Compound, Symmetry, Case, Method, Remark, Result
TiAg2MgSe4, I-4, "neutral Ti-on-Mg antisite (Ti_Mg), simulation box of 32 atoms", HSE06, -, theoretical widest gap near the Fermi level 0.930 eV; theoretical gap between filled and empty levels 0.874 eV; net spin moment of the cell 2 μB; largest spin moment on one atom 1.520 μB
SO3, P21/c, "Br-for-O substitution (Br_O) (site 1 of 3), 1 out of 24", HSE06+D3(BJ), doubtful, theoretical widest gap near the Fermi level 2.341 eV